formula; space group; case; functional; remark; surface energy per unit area [J m-2]
(110)-oriented Zr2N surface; I41/amd, tetragonal; 7.9 Å thick; hybrid DFT (HSE06); doubtful: it includes the strain energy of another functional's geometry; 2.5
HfAuN; I4/mmm; (100) surface, 7.7 Å film; optB88-vdW; doubtful: it includes the strain energy of another functional's geometry; 1.7
(100)-oriented FeCoHfSi2 surface; I-4m2, tetragonal; 3.8 Å thick; DFT (PBEsol); -; 2.6
Mg3IrAu2; P4/mmm; (110) surface, 13.4 Å film; DFT (r2SCAN); -; 1.3
ilmenite NiTiO3; R-3; (11-20) surface, 7.5 Å film; DFT (r2SCAN); not the ground state; 1.6
(100)-oriented HfTi4MoN6 surface; C2/m, monoclinic; 9.1 Å thick; PET-OMat-S (machine-learned potential); -; 2.3
(010)-oriented Ca3Mg2Ga surface; Cmmm, orthorhombic; 16.1 Å thick; PET-OMat-S (machine-learned potential); -; 0.5
(010)-oriented Sr2Pt2InSn3 surface; Cm, monoclinic; 11.1 Å thick; PET-MAD-S 1.6 (machine-learned potential); -; 0.9
(11-20)-oriented CaZrNi2Sb2 surface; R3m, rhombohedral; 4.3 Å thick; DFT (r2SCAN); -; 1.2
(100)-oriented K2CdSbH surface; P21/m, monoclinic; 14.1 Å thick; rMS-RPBEl; doubtful: it includes the strain energy of another functional's geometry; 0.1
(10-11)-oriented MgZr2 surface; C2/m, monoclinic; 8.2 Å thick; EAM (force field); -; 1.3
(11-20)-oriented WCr3Al2C2 surface; P3m1, trigonal; 5.7 Å thick; DFT (PBEsol); -; 2.9